compound  space group  system  functional  result
ordered FeIr₂Ga₀.₅Al₀.₅  P4/mmm, no. 123  silver on the iridium site, 1 out of 16  DFT-PBEsol  lattice parameter a 4.235 Å; cell parameter along the c axis 5.994 Å; average of the 8 shortest interatomic distances from the doping site 2.619 Å; volume change per atom 0.543 %
MgPbSnS₃ (magnesium lead tin sulfide)  P3m1, no. 156  germanium on the tin site, 1 out of 4  DFT (r2SCAN)  substitutional energy 0.48 eV